Task: estimate the r2SCAN+rVV10 result for P substituting for O in rutile GeO2 (space group P42/mnm) (1 in 16).
Answer: calculated gap between filled and empty levels 0.412 eV

Task: estimate the DFT (LDA) result for Sn substituting for In (next to 1 As and 3 P) in In3NPAs (space group P3m1) (16.7% Sn).
Answer: calculated gap between filled and empty levels 0.000 eV

Q: What does DFT (LDA) give for a neutral Cu interstitial in Ge3Si (space group P3m1) (36-atom cell)?
A: The calculated gap between filled and empty levels is 0.000 eV.

Task: estimate the DFT-HSE06 result for an indium-on-silicon substitution (next to 4 Si) in Si5C3 (space group P-43m) (1 in 20) (remark: doubtful: the moment doesn't fit the electron count, so bands are partly filled on this k-mesh).
Answer: calculated gap between filled and empty levels 0.000 eV, net spin moment of the cell 1.25 μB and largest spin moment on one atom 0.276 μB

Q: What does DFT (LDA) give for a bismuth-on-tin substitution in MoSnS4 (space group P-6m2) (1 in 4)?
A: The calculated gap between filled and empty levels is 0.000 eV.

Task: estimate the DFT-HSE06 result for a neutral Te vacancy (next to 1 Hf and 5 Te) in HfTe5 (space group Cmcm) (36-atom cell) (remark: doubtful: the step to a band edge, which was taken from another method's bands, may not hold here).
Answer: calculated gap between filled and empty levels 0.000 eV

Q: What does HSE06@PBE give for a fluorine-on-oxygen substitution (2-fold site) in Al2H3P3O9 (space group P6_3/m) (1 in 18)?
A: The calculated gap between filled and empty levels is 2.887 eV, the net spin moment of the cell is 1 μB and the largest spin moment on one atom is 0.256 μB.

Q: What does r2SCAN+rVV10 give for Sb substituting for Te in HgZnSeTe (space group P3m1) (1 in 9)?
A: The calculated gap between filled and empty levels is 0.000 eV.

Q: What does DFT-PBEsol give for a neutral Al interstitial in In2GaAlO4 (space group P-3m1) (32-atom cell)?
A: The calculated gap between filled and empty levels is 0.000 eV.

Q: What does DFT (LDA) give for CdZn4O5 (space group Cm)?
A: The calculated gap between filled and empty levels is 0.196 eV.

Q: What does DFT-PBEsol give for an oxygen-on-nitrogen substitution (next to 5 Sc and 1 Y) in YSc2N3 (space group I4/mmm) (1 in 15)?
A: The calculated gap between filled and empty levels is 0.000 eV.

Task: estimate the DFT-PBEsol result for a tin-on-antimony substitution in CsHgSb (space group P6_3/mmc) (12.5% Sn) (remark: doubtful: the moment doesn't fit the electron count, so bands are partly filled on this k-mesh).
Answer: calculated gap between filled and empty levels 0.000 eV

Task: estimate the DFT-PBEsol result for Si2GeSn (space group Pmm2).
Answer: calculated gap between filled and empty levels 0.000 eV

Task: estimate the revPBE+D3(BJ) result for an aluminum-on-cadmium substitution in CdSb (cadmium antimonide) (space group Pbca) (6.25% Al).
Answer: calculated gap between filled and empty levels 0.000 eV

Q: What does mBJ give for Ba3Mn2O8 (space group R-3m)?
A: The calculated gap between filled and empty levels is 2.752 eV.

Task: estimate the r2SCAN+D3(BJ)-ATM result for Ga substituting for Si (next to 4 Mo, 5 Si and 1 W) in WMo2Si6 (space group C222) (1 in 24).
Answer: calculated gap between filled and empty levels 0.000 eV

Q: What does r2SCAN+rVV10 give for the neutral hydrogen interstitial in W2SSeTe2 (space group P3m1) (24-atom cell)?
A: The calculated gap between filled and empty levels is 0.000 eV.

Task: estimate the DFT-r2SCAN result for a neutral native tungsten interstitial in WMo3Se4Te4 (space group P3m1) (36-atom cell).
Answer: calculated gap between filled and empty levels 0.000 eV

Task: estimate the DFT-HSE06 result for a carbon-on-nitrogen substitution (site 3 of 4) in InGa3N4 (space group P3m1) (25% C) (remark: doubtful: the step to a band edge, which was taken from another method's bands, may not hold here).
Answer: calculated gap between filled and empty levels 0.000 eV

Q: What does DFT-PBEsol give for neutral antisite arsenic on the phosphorus sublattice in In4P2AsSb (space group Pmm2) (32-atom cell)?
A: The calculated gap between filled and empty levels is 0.000 eV.

Task: estimate the DFT (LDA) result for a neutral molybdenum vacancy (next to 1 Se and 5 Te) in MoSeTe (space group Cm) (24-atom cell).
Answer: calculated gap between filled and empty levels 0.000 eV

Q: What does PBE+rVV10L give for TiSnS3Se (space group P3m1)?
A: The calculated gap between filled and empty levels is 0.048 eV.

Q: What does DFT-PBE give for a bismuth-on-tin substitution (site 1 of 3) in Sn3SiGe4 (space group Cm) (1 in 12)?
A: The calculated gap between filled and empty levels is 0.000 eV.

Task: estimate the DFT-HSE06 result for a cadmium-on-indium substitution in a sheet of InGaO2 (25% Cd).
Answer: calculated gap between filled and empty levels 0.000 eV